AlMe3 adsorbed on bare GaSb(110), coverage 0.63 per nm², intact; r2SCAN+rVV10 (remark: this method missed its lab check); adsorption energy (against half a free Al2Me6 molecule) -0.48 eV
AlMe2Cl adsorbed on β-Si3N4(10-10) with 4.5 NH2 and 4.5 NH per nm², adsorbed as the whole molecule, 0.76 per square nanometre; rev-vdW-DF2//r2SCAN+rVV10 (remark: not checked against measurements); adsorption energy (against half a free [AlMe2Cl]2 molecule) -1.17 eV
AlMe2Cl adsorbed on AlN(10-10), with one F on each top Al and one H on each top N, adsorbed as the whole molecule, 1.08 per square nanometre; HSE06-D3//r2SCAN+rVV10 (remark: not checked against measurements); adsorption energy (against half a free [AlMe2Cl]2 molecule) -0.52 eV
atomic Cl on the Si-terminated tetragonal MoSi2(112) surface, Cl at 1.2 at./nm², strongest binding site; BEEF-vdW on rescaled rev-vdW-DF2 geometries (remark: the same calculation in rev-vdW-DF2 missed its lab check on pure metals); adsorption energy (Cl taken from gaseous HCl minus ½ H2, negative if exothermic) -1.48 eV